First-principles data

- NiPtIr₂ (I4̄m2, No. 119), +1.5% biaxial strain in the (001) plane, other dimensions held: r2SCAN meta-GGA average nearest-neighbour interatomic distance 2.700 Å, shortest Ni–neighbor distance in the first coordination shell 2.700 Å, first-shell Ni bond distance (max.) 2.718 Å
- Cs2CuPbF6 (Fm-3m): r2SCAN meta-GGA net magnetization 0.1 μB/atom